AgPt<sub>2</sub>IrO<sub>6</sub> [#146] by optB86b-vdW => E<sub>form</sub> -0.46 eV per atom
AlWNb<sub>4</sub> [#12] by HSE06 => E<sub>form</sub> -0.08 eV per atom
NiCo<sub>4</sub>Ru<sub>5</sub> [#83] by TM (remark: doubtful: it includes the strain energy of another functional's geometry) => E<sub>form</sub> 0.18 eV per atom
Zr<sub>2</sub>Hf<sub>3</sub>S<sub>2</sub>Se<sub>8</sub> [#8], two-dimensional structure, 1 layer by rVV10 => E<sub>form</sub> -1.27 eV per atom
TiZrHf<sub>2</sub>S<sub>8</sub> [#6], two-dimensional structure, 1 layer by rev-vdW-DF2 => E<sub>form</sub> -1.57 eV per atom
TaTiScO<sub>6</sub> [#102] by SevenNet-0+D3(BJ) (machine-learned potential) => E<sub>form</sub> -3.20 eV per atom
AgSCO<sub>3</sub>F<sub>3</sub> [#148], two-dimensional structure, 1 layer by r²SCAN+D4 (remark: doubtful: it includes the strain energy of another functional's geometry) => E<sub>form</sub> -1.35 eV per atom
VHf<sub>3</sub>N<sub>4</sub> [#221] by LDA (remark: not the ground state; doubtful: it includes the strain energy of another functional's geometry) => E<sub>form</sub> -1.93 eV per atom
Ni<sub>2</sub>PdCo<sub>3</sub> [#187] by PBEsol => E<sub>form</sub> 0.08 eV per atom
LaI<sub>3</sub> (lanthanum(III) iodide) [#63], two-dimensional structure, 1 layer by HSE06+D3(BJ) (remark: doubtful: it includes the strain energy of another functional's geometry) => E<sub>form</sub> -1.98 eV per atom
Ni<sub>3</sub>Fe<sub>2</sub> [#12] by HSE06 => E<sub>form</sub> -0.15 eV per atom
SrZn2 [P63/mmc] by r²SCAN+D3(BJ) => E<sub>form</sub> -0.20 eV per atom
W<sub>2</sub>SeTe<sub>3</sub> [#6] by r²SCAN-L (remark: doubtful: it includes the strain energy of another functional's geometry) => E<sub>form</sub> -0.22 eV per atom
W<sub>2</sub>Nb<sub>2</sub>TaSi<sub>10</sub> [#69] by vdW-DF2 (remark: doubtful: it includes the strain energy of another functional's geometry) => E<sub>form</sub> 0.05 eV per atom
ScY<sub>4</sub>S<sub>4</sub> [#87] by vdW-DF-cx (remark: doubtful: it includes the strain energy of another functional's geometry) => E<sub>form</sub> -1.94 eV per atom
Cd<sub>6</sub>TeS<sub>4</sub>Se [#8] by PET-OMat-S (machine-learned potential) => E<sub>form</sub> -0.59 eV per atom
Ga<sub>2</sub>AlIn<sub>5</sub>Ba<sub>2</sub> [#115] by WC (remark: doubtful: it includes the strain energy of another functional's geometry) => E<sub>form</sub> -0.43 eV per atom
Mo<sub>2</sub>W<sub>3</sub>Nb [#123] by HSE06 (remark: doubtful: it includes the strain energy of another functional's geometry) => E<sub>form</sub> -0.07 eV per atom
Zn<sub>2</sub>SnCdTe<sub>4</sub> [#12] by PET-OMat-S (machine-learned potential) => E<sub>form</sub> -0.24 eV per atom
Pd<sub>2</sub>Sr<sub>3</sub>As<sub>3</sub> [#63] by HSE06 (remark: doubtful: it includes the strain energy of another functional's geometry) => E<sub>form</sub> -1.13 eV per atom
Zn<sub>2</sub>AuLaGe [#107] by r²SCAN+SOC => E<sub>form</sub> -0.66 eV per atom
Ni<sub>6</sub>Pt<sub>4</sub>CoFe [#71] by PBEsol => E<sub>form</sub> -0.10 eV per atom
CoTeO<sub>3</sub> (cobalt(II) tellurite) [#62] by r2SCAN (remark: not the ground state) => E<sub>form</sub> -1.09 eV per atom
Au<sub>2</sub>SnF<sub>8</sub> [#2], two-dimensional structure, 1 layer by OFR2 (remark: doubtful: it includes the strain energy of another functional's geometry) => E<sub>form</sub> -1.50 eV per atom